DFT results

Compound & System & Method & Remark & ΔE per atom relative to bulk metal [eV] & Average binding energy per atom of the supported cluster, free-atom reference (positive = bound) [eV] & E$_{frag}$ (4 + 2 atoms, fragments adsorbed) [eV] & E$_{frag}$ (3 + 3 atoms, fragments adsorbed) [eV] \\
\hline
a 6-atom Rh cluster on Si(111), with one CH3 on each top Si atom & lowest form found, unreacted with the surface & rev-vdW-DF2 & the same calculation in r2SCAN+rVV10 missed its lab check; may include a change of the surface itself; rests on an intact structure that is metastable against reacting with the surface & 2.57 & 3.54 & 4.01 & 4.27 \\